Simulation summary

* Sn2TeSe3 (Pm, no. 6): r²SCAN+rVV10 field gradient Vzz (Te) 5.34 ×10²¹ V/m², field gradient's asymmetry (Te) 0.37
* MnPd3O6 (Cmmm, no. 65): r²SCAN+U shifted to the HSE06 gap computed onset above band gap 0.09 eV, onset of direct absorption at 10 per μm 1.48 eV, direct absorption at 589 nm 22 per μm, efficiency of an ideal solar cell 0.5 μm thick by direct absorption 27.8 %